First-principles data

NaBiS2 (sodium bismuth sulfide) (P4/mmm); PBE; density: 5.279 g/cm³; mean distance to the nearest neighbour: 2.777 Å; lattice constant a: 4.095 Å; lattice constant c: 5.554 Å; shortest distance from Bi to another atom: 2.777 Å
intermetallic Co3Fe2Ni5 (P4/mmm); PBE; density: 8.555 g/cm³; mean distance to the nearest neighbour: 2.452 Å; lattice constant a: 2.982 Å; lattice constant c: 12.70 Å; mean distance from the Co site to its 14 nearest neighbours: 2.615 Å
intermetallic AuPd4In3 (P-6m2); PBEsol; density: 11.09 g/cm³; mean distance to the nearest neighbour: 2.776 Å; lattice constant a: 2.978 Å; lattice constant c: 18.86 Å; mean distance from the Pd site to its 12 nearest neighbours: 2.866 Å
zincblende InP (F-43m), (001) plane strained biaxially by -1%; PBE; density: 4.622 g/cm³; mean distance to the nearest neighbour: 2.572 Å; shortest distance from In to its first shell of neighbours: 2.572 Å; longest distance from In to its first shell of neighbours: 2.572 Å; strain normal to the (001) plane: 1.044 % [experiment: unstrained InP (zincblende, F-43m): density = 4.78 g/cm³]
ordered GaP0.5Sb0.5 (P-4m2); PBEsol; density: 5.037 g/cm³; mean distance to the nearest neighbour: 2.459 Å; lattice constant a: 4.076 Å; lattice constant c: 5.796 Å; mean distance from the P site to its 4 nearest neighbours: 2.414 Å
spinel Co3S4; PBE; density: 5.055 g/cm³; mean distance to the nearest neighbour: 2.165 Å; lattice constant a: 9.290 Å; mean distance from the S site to its 4 nearest neighbours: 2.225 Å [experiment: density = 4.86 g/cm³ (linneite, cubic), a = 9.416 Å (spinel)]
Ga3PAsSb (P3m1); PBE; density: 4.877 g/cm³; mean distance to the nearest neighbour: 2.468 Å; lattice constant a: 4.122 Å; lattice constant c: 10.11 Å; mean distance from the Ga site to its 4 nearest neighbours: 2.528 Å
Co4GeSi (P-6m2); PBE; density: 8.374 g/cm³; mean distance to the nearest neighbour: 2.327 Å; lattice constant a: 3.944 Å; lattice constant c: 4.953 Å; mean distance from the Co site to its first shell of neighbours: 2.536 Å
In2GaAlS6 (indium gallium aluminum sulfide) (Cm); PBE; density: 3.968 g/cm³; mean distance to the nearest neighbour: 2.410 Å; lattice constant a: 16.03 Å; lattice constant b: 3.791 Å; lattice constant c: 7.275 Å; β of the conventional cell: 100.8 °
MgMnTe4 (magnesium manganese telluride) (P21/c); PBEsol; density: 6.722 g/cm³; mean distance to the nearest neighbour: 2.622 Å; lattice constant a: 6.702 Å; lattice constant b: 6.601 Å; lattice constant c: 6.587 Å; β of the conventional cell: 91.53 °
BaInP (barium indium phosphide) (I41md); PBEsol; density: 5.380 g/cm³; mean distance to the nearest neighbour: 2.838 Å; lattice constant a: 4.813 Å; lattice constant c: 15.09 Å; mean distance from the P site to its 3 nearest neighbours: 2.650 Å
GeBi3SbS7 (P3m1); r2SCAN+rVV10; density: 5.864 g/cm³; mean distance to the nearest neighbour: 2.727 Å; lattice constant a: 3.957 Å; lattice constant c: 21.84 Å; mean distance from the S site to its first shell of neighbours: 2.809 Å
SrCaZr2O6 (strontium calcium zirconium oxide) (P4/mmm); PBEsol; density: 4.843 g/cm³; mean distance to the nearest neighbour: 2.227 Å; lattice constant a: 5.818 Å; lattice constant c: 4.114 Å; mean distance from the Zr site to its 6 nearest neighbours: 2.057 Å
AgMgBO3 (P63/mmc); PBEsol; density: 5.055 g/cm³; mean distance to the nearest neighbour: 1.698 Å; lattice constant a: 5.100 Å; lattice constant c: 5.571 Å; mean distance from the Ag site to its 8 nearest neighbours: 2.610 Å
ZrSi4C5 (R3m); PBE; density: 3.769 g/cm³; mean distance to the nearest neighbour: 1.929 Å; lattice constant a: 3.173 Å; lattice constant c: 39.95 Å; mean distance from the Zr site to its 4 nearest neighbours: 2.136 Å
BiRuO3 (R3m); PBE; density: 8.841 g/cm³; mean distance to the nearest neighbour: 2.067 Å; lattice constant a: 5.781 Å; lattice constant c: 6.969 Å; mean distance from the Ru site to its 6 nearest neighbours: 2.053 Å